First-principles data

compound & space group & case & method & first inflection of the N K edge with a whole hole [eV] & first peak of the N K edge with a whole hole [eV] & cross-section at the first peak of the N K edge with a whole hole [Mb] & tallest peak of the N K edge with a whole hole [eV] \\
\hline
Zr₅CN₄ & I4/m & element: N, hole: whole & r²SCAN, with a whole hole & 397.3 & 400.3 & 1.492 & 400.3 \\